DFT results

compound & space group & case & theory & result \\
\hline
CoPt2Al4 & R-3m & (0001) in-plane biaxial strain of -1.2% & DFT-r2SCAN & minimum optical phonon frequency ω_min at the Γ point (imaginary modes negative) 90.04 cm⁻¹ \\
MgZrTiO5 & Cmc21 & - & DFT-PBEsol & minimum optical phonon frequency ω_min at the Γ point (imaginary modes negative) 92.89 cm⁻¹; direction-averaged optical dielectric constant 4.503; direction-averaged n(0) 2.122 \\
Cd2Zn4S3Se3 & P3m1 & - & DFT-HSE06 & minimum optical phonon frequency ω_min at the Γ point (imaginary modes negative) 29.02 cm⁻¹ \\
CaHgIn2F10 & P-1 & - & DFT-PBEsol & minimum optical phonon frequency ω_min at the Γ point (imaginary modes negative) 47.53 cm⁻¹; direction-averaged optical dielectric constant 2.474; direction-averaged n(0) 1.573 \\
Y4VP2Se & P2/m & - & MACE-MPA-0 (machine-learned potential) & minimum optical phonon frequency ω_min at the Γ point (imaginary modes negative) 54.22 cm⁻¹ \\
SnGe5S2Te4 & Cm & +2% uniaxial strain along [100] & DFT-PBEsol & minimum optical phonon frequency ω_min at the Γ point (imaginary modes negative) 42.60 cm⁻¹ \\
AgGeP & R3m & on the lattice of AgSiP & DFT-r2SCAN & minimum optical phonon frequency ω_min at the Γ point (imaginary modes negative) 62.61 cm⁻¹ \\
Nb3W2 & I4/mmm & - & DFT-PBEsol & minimum optical phonon frequency ω_min at the Γ point (imaginary modes negative) 86.73 cm⁻¹ \\